DFT results

Sn5CdTe6 in No. 12, +3% uniaxial strain along [010]
functional: PBEsol
E(ε) − E(0): 3.762 meV/atom
uniaxial normal stress (compression negative): 1.389 GPa